Calculated properties

## a-InGaZnO4 (cooling rate 270 K/ps), In atom (bonded to 6 O at 2.04 to 2.56 Å), defect-free, quenched sample 2
HSE06 on r2SCAN geometries results
remark: such values missed their lab check, which had only other elements; a learned potential made the glass
quadrupole coupling constant C_Q of ¹¹⁵In: -358 MHz

## rutile TiO2 with 2 Ti replaced by Ga and 1 oxygen vacancy in a supercell of 8 formula units, lowest arrangement found, stress-free, space group P1
r2SCAN+rVV10 results
remark: not checked against measurements
effective coordination number of Ti: 5.6
max. Ti displacement from ideal site: 0.30 Å
max. O displacement from ideal site: 0.24 Å

## Al3Nb [I4/mmm], Al vacancy, site of multiplicity 4 and symmetry -4m2, D022 structure
r2SCAN + dilute-defect thermodynamics results
remark: this method missed its lab check on diffusion in compounds
effective formation energy at 300 °C in the stoichiometric crystal: 2.53 eV
effective formation energy at 300 °C with 0.2 at.% excess Al: 3.15 eV
effective formation energy at 300 °C with 0.2 at.% excess Nb: 2.07 eV

## amorphous Al2O3 bearing 7.2 OH groups per square nanometer, surface O atom (bonded to H and 2 Al; donating an H bond to O; 2.5 Å below the adsorbate-free surface's top heavy atom) beside reacted MeSO3H (split into CH3O3S (on Al) and H (on O)), coverage 0.90 per nm²
r2SCAN+rVV10 results
remark: one small patch, and a learned potential made the glass; the surface is metastable, as it has a lower form; other products may be lower
bond length d(O-H): 1.02 Å
minimum O–Al bond length: 1.80 Å
largest bond length d(O–Al): 1.81 Å
H···A contact length of the donated hydrogen bond (A = O): 1.58 Å

## gaseous SnMe3(OPh), name: trimethyl(phenoxo)tin
binary-encounter-Bethe (BEB) theory on Hartree-Fock orbitals with an ωB97M-V threshold results
remark: not checked against measurements
σ_max (total electron-impact ionization): 26.2 Å²
energy of the electron-impact ionisation cross-section maximum: 74 eV

## gaseous GeCl2(CO), name: carbonyldichlorogermanium
ωB97M-V without VV10//ωB97X-D3(BJ) results
remark: not checked against measurements
mean static electronic polarizability volume α′: 11.1 Å3

## HF adsorbed on the bare W2N(001) surface (tetragonal, β-Mo2N structure), coverage 0.68 per nm², intact
vdW-DF2 results
remark: the same calculation in r2SCAN+rVV10 missed its lab check; the clean slab has a lower form in this method; the surface is metastable, as it has a lower form; at best metastable, as a reacted form is lower in r2SCAN+rVV10
adsorption energy (negative if bound): -0.38 eV

## Mo(110) slab with a p(2×1) array of O adatoms in threefold-coordinated hollows (½ monolayer), surface Mo atom (bonded to O and 10 Mo, and to N of the adsorbate; 1.1 Å below the adsorbate-free surface's top heavy atom) beside the adsorbed product of the step NH3 → NH2* + H* (NH3 dissociates at a bond to H), coverage 0.89 per nm²
r2SCAN ΔSCF on r2SCAN+rVV10 geometries results
remark: the product may have lower forms
Mo 3d5/2 core-level binding energy relative to EF (calibrated against one experimental peak): 228.16 eV
XPS chemical shift of Mo 3d5/2 from the substrate component: 0.26 eV
initial-state component of the Mo 3d5/2 binding energy shift with respect to the substrate line: 0.36 eV
final-state term of ΔEB(Mo 3d5/2) relative to the substrate peak: -0.10 eV